compound  functional  result
a-Mo$_{0.33}$Si$_{0.67}$/Si (contact sample 2, dopant: In_Si, plane 2, site 4, NN: 4 Si)  a tunnelling model on r2SCAN (VASP, relaxed)  log base 10 of the area-specific contact resistance in Ω cm² -9.04
Si hopping along Si⁰-C(for Si¹⁺)-O at a Si(110)/SiO2 interface, model D (entry 50: Si-Si 2.33 Å, Si-O-Si 149°)  PET-MAD (a learned potential)  formation energy E$_f$ relative to the atom in bulk crystalline Si 3.48 eV; energy difference for the hop (final minus initial) -5.45 eV
oxygen on a monolayer of Ti on W on Mo(110) at +2% strain  PET-MAD (a learned potential)  adsorption energy E$_{ads}$ of O at 1/4 monolayer -6.62 eV; O adsorption energy (θ = 1/4 → 1/2 ML) -6.61 eV; oxygen adsorption energy for the coverage step from 1/2 to 1 ML -5.88 eV; perpendicular O vibrational frequency at 1/4 ML 494 1/cm
Mo Σ9(114) GB with interstitial O at site 2  LDA (CP2K, unrelaxed, minimal basis)  RA 0.567 fΩ m²
a Σ5(310) grain boundary in Mo with S in hole 1  r2SCAN  average segregation energy per defect -2.78 eV; grain boundary energy -0.997 J/m²; GB expansion e$_{GB}$ 0.795 angstrom; RA 1.407 fΩ m²
Se diffusion step along O-Si⁴⁺-O (site 105, θ(Si-O-Si) = 144°, 167°) in a strained amorphous SiO$_2$ network (ε = +1.0%) with a V$_O$ defect  PET-MAD (a learned potential)  formation energy E$_f$ relative to the atom in bulk crystalline Si 2.21 eV; energy difference for the hop (final minus initial) -0.752 eV
oxygen on Ir(111)  HSE06 (our DFT code)  adsorption energy E$_{ads}$ of O at 1/4 monolayer -1.25 eV; O adsorption energy (θ = 1/4 → 1/2 ML) -1.21 eV; oxygen adsorption energy for the coverage step from 1/2 to 1 ML -0.366 eV; change in work function at a coverage of 1/4 monolayer 0.68 eV
C_Si defect coordinated to 2 Ge and 2 Si at site 1 in plane 4 of Si$_{0.5}$Ge$_{0.5}$/a-Ti$_{0.62}$(Si,Ge)0.38 junction sample 3  PET-MAD (a learned potential, unrelaxed)  E$_{seg}$ relative to the bulk 0.0301 eV
a-Ti$_{0.50}$Si$_{0.50}$/Si (contact sample 14, dopant: B_Si, plane 4, site 4, NN: 4 Si)  r2SCAN (VASP, relaxed)  E$_{seg}$ relative to the bulk -0.519 eV; change in electron barrier height (ΔΦ$_B$,n) 0.521 eV; volume expansion caused by the dopant -10.9 Å^3
In_Si at the a-Ti$_{0.50}$Si$_{0.50}$/Si interface (wide sample 1, layer 1, site 5, nearest neighbors: 3 Ti, 3 Si)  r2SCAN (VASP, relaxed)  E$_{seg}$ relative to the bulk -1.19 eV; change in electron barrier height (ΔΦ$_B$,n) 0.0695 eV; volume expansion caused by the dopant 11.5 Å^3
insertion of SnHF into the H$_3$Si–PH$_2$ bond  OrbMol (a learned potential, on PBE0 structures)  E$_{bind}$ of the complex 53.66 kJ mol⁻¹; insertion activation energy ΔE‡ 116.43 kJ mol⁻¹; overall reaction energy -55.73 kJ mol⁻¹
the insertion of SnCl2 into H3Sn-OH  CCSD(T) (PySCF, jul-cc-pV(D+d)Z)  E$_{bind}$ of the complex 97.13 kJ mol⁻¹; insertion activation energy ΔE‡ 25.27 kJ mol⁻¹; overall reaction energy -33.92 kJ mol⁻¹
S for Ge in plane 1 (site 4, with 2 Ti, 2 Ge and 1 Si as neighbours) at a contact of amorphous Ti0.33(Si,Ge)0.67 on Si0.5Ge0.5, sample 2  r2SCAN (VASP, relaxed)  E$_{seg}$ relative to the bulk -1.84 eV; change in electron barrier height (ΔΦ$_B$,n) -0.309 eV; volume expansion caused by the dopant 3.98 Å^3
oxygen adsorbed on Re(0001) after dosing 3 L O$_2$ at 350 K  PET-MAD (a learned potential)  differential E$_{ads}$(O) at final coverage -4.19 eV; mean E$_{ad}$ of atomic oxygen -4.67 eV
atomic oxygen on a Pt monolayer on Ir/Pt(111) at a strain of -4.5%  r2SCAN (VASP, four layers)  adsorption energy E$_{ads}$ of O at 1/4 monolayer -0.758 eV; O adsorption energy (θ = 1/4 → 1/2 ML) 0.0701 eV; change in work function at a coverage of 1/4 monolayer 0.39 eV; perpendicular O vibrational frequency at 1/4 ML 508 1/cm
Cu Σ9(221) GB with two C interstitials (sites 1 and 3) and one substitutional C atom (large-volume site)  PET-MAD (a learned potential)  average segregation energy per defect -0.813 eV; grain boundary energy -1.16 J/m²; GB expansion e$_{GB}$ 1.19 angstrom
oxygen on Rh(111), after 1.5 L of O2 at 200 K  the mean of r2SCAN and BEEF-vdW  differential E$_{ads}$(O) at final coverage -1.83 eV; mean E$_{ad}$ of atomic oxygen -1.87 eV
insertion of Al(CH$_3$) into the H$_3$Si–PH$_2$ bond  MP2 (PySCF)  E$_{bind}$ of the complex 13.48 kJ mol⁻¹; insertion activation energy ΔE‡ 44.79 kJ mol⁻¹; overall reaction energy -145.32 kJ mol⁻¹
H-decorated Σ11(113) Rh GB (interstitial positions 1 and 2 occupied)  r2SCAN  average segregation energy per defect -0.141 eV; grain boundary energy 0.124 J/m²; GB expansion e$_{GB}$ 0.392 angstrom; RA 0.3096 fΩ m²
Se replacing Ge at site 3 of an amorphous Ti$_{0.50}$(Si,Ge)0.50 film in contact with Si$_{0.5}$Ge$_{0.5}$ (sample 1, coordination: 3 Ti, 1 Ge, 2 Si)  r2SCAN (VASP, relaxed)  E$_{seg}$ relative to the bulk -1.81 eV; change in electron barrier height (ΔΦ$_B$,n) -0.0372 eV; volume expansion caused by the dopant 7.16 Å^3
Ru (20$\bar{2}$1) grain boundary with C at interstitial sites 1, 2 and 3  PET-MAD (a learned potential)  average segregation energy per defect 0.126 eV; grain boundary energy 1.08 J/m²; GB expansion e$_{GB}$ 1.07 angstrom
Ru (10$\bar{1}$3) grain boundary  LDA (SIESTA, unrelaxed, basis: double-ζ polarised, mesh ang: 28, transmission mesh ang: 130)  RA 0.3081 fΩ m²
Ga in a void of the film (site 2, with 1 Ti and 5 Ge as neighbours) at a contact of amorphous Ti0.50Ge0.50 on Ge, sample 1  PET-MAD (a learned potential, unrelaxed)  E$_{seg}$ relative to the bulk 1.34 eV
substitutional phosphorus impurity at the amorphous-Pt$_{0.50}$Si$_{0.50}$-on-Si contact (sample 2, atomic plane 1, Si site 1, first shell of 2 Pt and 2 Si)  a tunnelling model on r2SCAN (VASP, relaxed)  log base 10 of the area-specific contact resistance in Ω cm² -8.93